First-principles data

Task: estimate the r2SCAN molecular dynamics result for the recoil ejection of SiCl(NH2) from the surface of rearranged form of amorphous Si3N4 with NH2 and NH, then modified (added HCl: 3.4 per nm²) (kick along the outward normal to the group SiCl(NH2) as a whole, which has 2 Si-N bonds to the surface and whose Si lies 1.89 Å below the highest atom, 1.16 nm² cell at 0 K, one trajectory after a recoil of 17.62 eV) (remark: a learned potential made the glass).
Answer: kinetic energy of the SiCl(NH2) along the normal (at 8.23 fs) 15.16 eV, kinetic energy of the SiCl(NH2) along the normal (at 16.82 fs) 11.29 eV, kinetic energy of the SiCl(NH2) along the normal (at 27.31 fs) 7.44 eV, kinetic energy of the SiCl(NH2) along the normal (at 40.81 fs) 4.80 eV, kinetic energy of the SiCl(NH2) along the normal (at 56.99 fs) 3.61 eV and kinetic energy of the SiCl(NH2) along the normal (at 74.47 fs) 3.35 eV